conversion of adsorbed CH3CHO and adsorbed oxygen into adsorbed CH2CHO and adsorbed OH on Mo(110) | harmonic transition-state theory on r²SCAN+rVV10//rev-vdW-DF2 (remark: the same calculation in rev-vdW-DF2 missed its lab check on barriers) | lg(kf/s⁻¹) at 200 °C, site-normalised, unit coverages -1.7 | lg(kf/s⁻¹) at 300 °C, site-normalised, unit coverages 0.8 | lg(kf/s⁻¹) at 400 °C, site-normalised, unit coverages 2.5 | log10 of the backward rate constant in site⁻¹ s⁻¹ at 300 °C and unit coverages 6.5
amorphous InGaZnO_x (In/Ga/Zn molar ratio 1/4/1), O atom (bonded to 1 In and 2 Ga at 1.81 to 2.12 Å), quenched structure 2, no defects | r²SCAN with semicore states (remark: such values missed their lab check; a learned potential made the glass) | ¹⁷O quadrupole coupling C_Q (eQV_zz/h) 5.32 MHz
amorphous InGaZnO4 (cooled at 3 K/ps), O atom (bonded to 2 In, 1 Ga and 1 Zn; 3.91 Å from the defect) at an O vacancy (charge 0; the missing O was bonded to 1 In, 1 Ga and 2 Zn; nearest metals Zn at 1.4 Å, Zn at 1.7 Å, In at 2.3 Å, Ga at 2.7 Å and Ga at 3.1 Å) | LAK on r²SCAN geometries (remark: such values missed their lab check; a learned potential made the glass; includes a lasting rearrangement of the glass) | ¹⁷O quadrupole coupling C_Q (eQV_zz/h) -1.77 MHz
amorphous indium-zinc oxide (2:1 In:Zn), O atom (bonded to 4 In; 3.52 Å from the defect) at interstitial H (charge -1; as a hydroxyl; nearest metals In at 2.3 Å, Zn at 2.3 Å, In at 2.4 Å, In at 2.5 Å and In at 2.9 Å) | r2SCAN (remark: such values missed their lab check; a learned potential made the glass; it may ionize in a larger cell; metals trap two of the electrons, and in HSE06 such forms are almost never as stable as charge +1; includes a lasting rearrangement of the glass) | ¹⁷O quadrupole coupling C_Q (eQV_zz/h) -3.21 MHz | η (EFG) 0.82
amorphous SiO2 with 4.1 OH per 100 Å² of surface, bis(ethylbenzene)molybdenum adsorbed on a full inhibitor layer of trimethoxy(propyl)silane (bound by Si(nPr)(OMe)3 + H* → SiC5H13O2* + CH4O; 2.8 per nm²), surface cell area 1.45 nm² | r²SCAN+rVV10 (remark: not checked against measurements; one patch of a glass that a learned potential made; the slab has a lower form) | energy of molecular adsorption, with negative values meaning bound -0.72 eV
Cl_O in amorphous In-Ga-Zn-O (In:Ga:Zn = 1:3:2), n-type limit (EF at the CBM), chemical potentials set by ½Cl2 and ½O2, original first shell of the O site: Ga at 1.89 Å, Zn at 1.99, 1.99 and 2.00 Å | HSE06 (relaxed in HSE06) (remark: a learned potential made the glass; not checked against measurements; one site in one model; the ion has left its site, so it's more like an interstitial near a neutral vacancy; includes a lasting rearrangement of the glass) | E_f (q = -1) 3.46 eV
a shorted capacitor of wurtzite Zn0.67Mg0.33O (0001) between N-ended TiN(111) electrodes, 8 cation planes thick, ordered alloy with zigzag chains of the rarer cation, rock-salt TiN strained to fit the film, abrupt single-domain model | r²SCAN+rVV10 (remark: not checked against measurements; the electrode is strained by up to 6.1%; an electrode reconstructed; a band edge is near the Fermi level in r2SCAN+rVV10, so carriers may spill into the film) | Pz(mid-film structure) − Pz(layered hexagonal) at zero field 84.8 μC/cm2 | displacement field D in the middle of the film 86.5 μC/cm2
aqueous conversion of [Ce(HO2)2(OH)(H2O)4] (roughly square antiprismatic, doublet, ligand bound by 2 O and 1 OH, protonated at O and coordinated O) to [Ce(HO2)2(OH)(H2O)] (trigonal prismatic, doublet, ligand bound by 2 O and 2 OH, protonated at coordinated O ×2), balanced by liquid water; ligand, in any protonation state: peroxide | r²SCAN-D4/SMD//B3LYP-D4 with no outer waters (remark: not checked against measurements; Ce's f orbital was held fixed, which can move it by several kJ/mol) | ΔG⦵ at 25 °C -7.4 kJ/mol
TiSi2 [Fddd], aluminum impurity atoms dissolved, element-rich limits at μi = μi(pure element) or where a vacancy formation energy reaches zero, other compounds neglected | r2SCAN (remark: this method missed its lab check) | equilibrium activation energy for diffusion by the Si vacancy mechanism, relative to its most stable site (Ti-rich limit) 2.39 eV | equilibrium activation energy Q for diffusion via Si vacancies in the Si-rich limit, measured from its lowest-energy site 3.18 eV
Si(100)-(2×1) slab fully H-capped at the dimers, one H per dimer atom, etch step H(g) → H (on the site's own Si), with the surface's Ge-Si parted (the first reaction of H• near the Si-Ge dimer bond of (*Ge)2(*GeH)SiH; Ge in place of three of the site's Si neighbours), 1.18 nm² supercell | r²SCAN+rVV10 (remark: this method missed its lab check on barriers; another bond may react more easily; no saddle was found; semilocal DFT tends to lower or remove radicals' barriers) | activation barrier from the start of the path 0.00 eV
amorphous AlOF, reaction Al* + F* + HI(g) → AlI* + HF(g) at a top Al atom (originally bonded to 4 F and 2 O), in a rebuilt form of the surface, 1.39 nm² cell | RPBE//r²SCAN+rVV10 (remark: not checked against measurements; one site of one small amorphous model) | reaction energy of the ligand's uptake 0.65 eV
hydroxylated α-Al2O3(0001), with 15.3 bridging OH per nm², reaction O-H* + SiMe3(NHSiMe3) → O-SiMe3* + SiMe3(NH2) (first ligand exchange), 1.37 nm² cell | ωB97M-V//r²SCAN+rVV10 (remark: r2SCAN+rVV10 missed its lab check on barriers) | energy barrier measured from the adsorbed state 2.24 eV | apparent barrier referenced to separated reactants 1.38 eV | reverse activation energy from the adsorbed products 2.40 eV | max(Ej − Ei) over all states i and later states j of the reaction path, including the desorbed state 2.24 eV
amorphous In-Zn oxide (In:Zn = 1:3), In atom (bonded to 5 O at 2.07 to 2.17 Å), defect-free, quenched sample 2 | LAK on r²SCAN geometries (remark: such values missed their lab check, which had only other elements; a learned potential made the glass) | ¹¹⁵In quadrupolar coupling constant C_Q -140 MHz
bare Co(0001) versus methylated amorphous SiO2 (a model of SiOCH), with 2.8 Si-CH3 and 1.4 OH per nm², initial uptake of tricarbonyl(trimethylenemethane)ruthenium after the inhibitor bis(dimethylamino)dimethylsilane (100 Pa; a layer with a one-molecule gap in each cell wherever it stays, which leaves Co(0001) and SiOCH with none), precursor at 10 Pa | transition-state theory on optB88-vdW//r²SCAN+rVV10 (no better than guessing on published processes) (remark: r2SCAN+rVV10 missed its lab check on sticking probabilities; first steps on ideal surfaces, not a film's selectivity; one patch of a glass that a learned potential made; the limits are for a further step that takes 1 s or no time; the slab may have a lower form; this approach missed its lab check on selectivity; uptake on Co(0001) may be too high; uptake on SiOCH may be too low) | lower limit of log10 r_uptake(Co(0001)) − log10 r_uptake(SiOCH) at 250 °C 7.5 | lower limit of log10 r_uptake(Co(0001)) − log10 r_uptake(SiOCH) at 350 °C 7.0 | log10(uptake rate on Co(0001) / uptake rate on SiOCH) at 250 °C, upper limit 9.1 | log10(uptake rate on Co(0001) / uptake rate on SiOCH) at 350 °C, upper limit 10.5
gas-phase reaction Ir(EtCp)(CO)2 + H2 → IrH(CO)2 + EtCpH | ωB97M-V//PBE0-D3(BJ) (remark: not checked against measurements) | ΔH_298K for the reaction 212.7 kJ/mol | ΔG_rxn at 298 K and 1 bar 191 kJ/mol | ΔG_rxn at 500 K and 1 bar 175 kJ/mol | ΔG_rxn at 700 K and 1 bar 161 kJ/mol
amorphous In2O3 (a-In2O3), O atom (bonded to 4 In; 2.89 Å from the defect) at an O vacancy (charge 0; the missing O was bonded to 4 In; nearest metals In at 1.6 Å, In at 1.8 Å, In at 2.4 Å, In at 2.5 Å and In at 3.7 Å) | HSE06 on r²SCAN geometries (remark: such values missed their lab check; a learned potential made the glass) | ¹⁷O quadrupole coupling C_Q (eQV_zz/h) 3.20 MHz
HCl on fluorinated β-phase Ga2O3(010) with terminal and bridging F densities of 2.9 and 8.7 nm⁻², adsorbed without dissociation, 0.73/nm² | r²SCAN+rVV10 (remark: partly dissociated, with a bond stretched by over 18%; the surface is metastable, as it has a lower form) | shortest bond length between an Cl atom of the adsorbate and an Ga atom of the surface 2.32 angstrom | shortest bond length between an H atom of the adsorbate and an F atom of the surface 1.16 angstrom | shortest hydrogen bond donated by the adsorbate's Cl-H group, H···F distance 1.16 angstrom | largest Δr(Cl–H) upon adsorption 0.245 angstrom
ScAl7N8 [Cm], O atom occupying a N lattice site, ordered alloy, 2a site coordinated by 3 Al and 1 Sc at an average distance of 1.92 Å | r2SCAN | no. of unpaired e⁻ (charge +1) 0.0 | no. of unpaired e⁻ (charge 0) 1
gas-phase dissociation GeH2(OMe2)⁺ → GeH2⁺ (as loosely held pieces) + Me2O | ωB97M-V//ωB97X-D3(BJ) (remark: not checked against measurements) | dissociation energy (T = 0 K) 2.07 eV
clean TiN(100) surface, inhibitor layer of butanethiol (bound by BuSH → C4H9S* + ½ H2), 1.78 nm² supercell, coverage of 0.6 molecules/nm² | r²SCAN+rVV10 | work function 3.02 eV
NiAl(110) + 17.3 H/nm² (adsorbed on the bare surface), 0.92 nm² supercell | r²SCAN+rVV10 | mean Bader charge (added H bonded to 1 Al and 1 Ni) -0.56 e | mean H-Ni bond length (added H bonded to 1 Al and 1 Ni) 1.564 Å | mean H-Al bond length (added H bonded to 1 Al and 1 Ni) 1.828 Å
layered hexagonal (held flat) GaN with In on 33.3% of the cation sites, clamped to the wurtzite phase's (0001) plane at +2% biaxial strain, one quasi-random Ga32In16N48 cell | LDA (remark: not checked against measurements) | a-axis length 3.333 angstrom | c 5.003 angstrom
CHOH(a) → HCO(a) + H(a) on the Si-terminated (10-12) face of NbSi2 | rev-vdW-DF2 (remark: this method missed its lab check; the surface itself rearranges) | intrinsic activation energy of the surface step, from the adsorbed reactant 0.47 eV
initially clean Cu(100) surface with Cl at a coverage of 3.9 × 10¹⁴ cm⁻², recoil ejection of Cl from the surface, PKA: outermost Cl with 4 Cl–Cu bonds to the surface, direction: outward normal, cell: 1.01 nm², temperature: 0 K | r²SCAN molecular dynamics (remark: not checked against measurements; the fragment may still share charge with the slab where its flight was stopped) | estimated residual outward kinetic energy of Cl after escape, for a recoil energy of 3.758 eV 0.13 eV
rutile TiO2 with 2 Al for Ti and 1 O vacancy in 8 formula units, lowest arrangement found, (101) film clamped to the lattice of MoO2, space group P1, the ideal rutile cell's axes, single domain at 0 K and fixed strain | LDA (remark: the same calculation in r2SCAN+rVV10 missed its lab check; the cell is polar, so this may be a frozen ferroelectric's response; undoped rutile TiO2 comes out much too soft) | secant permittivity along the film normal between ±1 MV/cm 64.8 | induced polarization along the film normal at E = 1 MV/cm (stiffer bias polarity) 5.57 μC/cm2 | stored energy density U (E = 1 MV/cm, out of plane, stiffer polarity) 2.72 J/cm³
amorphous Si4O5N2, one He atom, at one cell's bottleneck, in a ring of 6 Si, 3 N and 3 O atoms, centred 2.04 Å from the nearest atom of the undisturbed glass, closest contact He to O 2.27 Å | rev-vdW-DF2 on r²SCAN+rVV10 geometries (remark: not checked against measurements; a learned potential made the glass) | permeation activation energy EP (maximum along the most favorable pathway through the glass, measured from the free gas) 0.41 eV | diffusion energy barrier ΔE_diff (top of the easiest pathway through the glass, with the lowest-energy site as zero) 0.47 eV
RuSi [Pm-3m], S trapped at a vacancy of Si | RPBE on rescaled r²SCAN geometries (remark: not checked against measurements; the small cell strains the interstitial, raising its energy) | base-10 logarithm of the number of vacancies per host atom needed to bind half of the sulfur atoms at 100 °C -57.3 | base-10 logarithm of the number of vacancies per host atom needed to bind half of the sulfur atoms at 400 °C -31.8 | base-10 logarithm of the number of vacancies per host atom needed to bind half of the sulfur atoms at 800 °C -19.9
SrTiO3 (perovskite, 8 f.u.) with 1 Ga-for-Ti and 1 Ta-for-Ti substitutions, zero-stress geometry in R-3, lowest-energy atomic arrangement found, axes chosen so that apc ≤ bpc ≤ cpc | LDA (remark: not checked against measurements) | unit-cell dimension a 3.866 angstrom | lattice parameter b 3.866 angstrom | lattice constant c 3.866 angstrom | volume per formula unit 57.77 Å^3 | mean octahedron–anion–octahedron bond angle 168.7 deg | maximum deviation of the cell angles from 90° 0.1 deg
oxygen-vacancy–fluorine complex near the interface of an amorphous Al2O3 film on amorphous SiO2, distance from interface 1 into the amorphous Al2O3: 0.6 Å | HSE06 (remark: one site in one model; the glass itself may hold the carrier; includes a wider rearrangement of the stack; an unsure charge correction; this method missed its lab check) | (+1/-1) charge transition level above the VBM of amorphous Al2O3 4.65 eV
one Au atom on free-standing single-layer h-BN with a tetravacancy (one N and its three neighbours) having 6 H-terminated rim atoms, one H each, as-landed position, N_sheet = 74 with PBC | HSE06+rVV10 on r²SCAN+rVV10 geometries | HOMO energy relative to the vacuum level on the atom's side -5.64 eV | LUMO energy relative to the vacuum level on the atom's side -3.82 eV
bare Ru(0001), tetrakis(dimethylamido)hafnium adsorbed on a full inhibitor layer of methoxytrimethylsilane (bound by SiMe3(OMe) → SiC4H11O* + ½ H2; 2.5 per nm²), less one molecule per cell,, 1.57 nm² cell, gas at 10 Pa | transition-state theory on r²SCAN+rVV10 (remark: not checked against measurements; with estimated vibrations) | log₁₀ of the equilibrium fractional surface coverage of the undissociated molecule at 250 °C, reactions excluded -2.6
SnCl4/(2×2)-O/Ir(111) with a quarter monolayer of fcc-site O, coverage 0.98 per nm², reacted: split into SnCl (on Ir) and 3 × Cl (on Ir), 3 Sn-Cl bonds opened | rev-vdW-DF2 (remark: not checked against measurements; other products may be lower) | reactive adsorption energy relative to the gas-phase molecule (negative = exothermic) -2.61 eV